* a free-standing (101) film of 6 cation layers cut from tetragonal (P42/nmc) HfO2, indexed on a 3.6 × 3.6 × 5.2 Å cell, bare, doped with 2 N for O and 1 O vacancy per 45 Å² cell, dopants in the middle layers: PBEsol on r²SCAN+rVV10 geometries (remark: not checked against measurements; the doped film is only metastable) nitrogen doping energy ΔE for film + NH₃ → doped film + H₂O 2.666 eV per N, absolute value of the change in the vacuum potential jump on dopant incorporation 0.31 eV